Calculated properties

* Ba3ZnIr2O9 in P63/mmc: r²SCAN bulk modulus 125 GPa
* Y2CS in P63/mmc, (10-10) surface: r²SCAN surface energy 1.13 J/m2